First-principles data

Compound	Symmetry	System	Functional	Remark	E_form [eV]
Hg₂Cd₅S₆Se	Imm2	neutral Cd on the Hg site (next to 4 S), vs. pure elements, 28 atoms/cell	hybrid DFT (HSE06)	doubtful: it includes the strain energy of another functional's geometry	-1.07
Mo₆NbTa₅	Immm	neutral Nb on the Ta site (site 1 of 3), vs. pure elements, 24 atoms/cell	r²SCAN+SOC	doubtful: it includes the strain energy of another functional's geometry	0.14
Al₃Ir₄Hf	P4/mmm	neutral Al on the Hf site, vs. pure elements, 32 atoms/cell	SevenNet-0 (machine-learned potential)	-	0.23
B₆P₃AsSb₂	Cm	neutral As self-interstitial, vs. pure elements, 36 atoms/cell	DFT (r2SCAN)	-	6.43
LaYO3	P-6m2	neutral O vacancy, 30-atom cell, from the pure elements	SevenNet-0 (machine-learned potential)	-	5.32
Al₆NbTi₅	Immm	neutral interstitial O atom, vs. pure elements, 36 atoms/cell	DFT (PBEsol)	-	-3.67
ZnRh₃La₂	R3̄m	neutral interstitial H atom, vs. pure elements, 24 atoms/cell	DFT-LDA	doubtful: it includes the strain energy of another functional's geometry	-0.58
Ti₂ZrHfAs₂	I4mm	neutral Hf vacancy, vs. pure elements, 30 atoms/cell	SOGGA11	doubtful: it includes the strain energy of another functional's geometry	2.78
TiMnCoGe	F-43m	neutral Mn-on-Ge antisite, 32-atom cell, from the pure elements	optPBE-vdW	doubtful: it includes the strain energy of another functional's geometry	1.14
Pb₂MgS₂Se	P3m1	neutral S vacancy (next to 6 Pb), vs. pure elements, 24 atoms/cell	hybrid DFT (HSE06)	-	2.21
Zn₂Sc₂O₅	P3̄m1	neutral O vacancy (next to 3 Sc and 3 Zn), vs. pure elements, 36 atoms/cell	DFT (PBEsol)	-	4.96
LaRhGa3	I4mm	neutral Rh-on-Ga antisite (5-fold site), 25-atom cell, from the pure elements	PET-OMat-S (machine-learned potential)	-	0.17
NbTiZr₂N₄	P6̄m2	neutral N vacancy (7-fold site), vs. pure elements, 72 atoms/cell	DFT (r2SCAN)	-	2.96
KCuHfS3	Cmcm	neutral Cu-on-Hf antisite, 36-atom cell, from the pure elements	DFT (r2SCAN)	-	6.60
TiHf₂S₅Se	-	neutral Se on the S site (site 2 of 5) in a sheet, vs. pure elements, 27 atoms/cell	r²SCAN+D3(BJ)-ATM	-	0.50
AlCr₂ScO₆	R3	neutral Sc self-interstitial, vs. pure elements, 40 atoms/cell	DFT (PBEsol)	-	1.35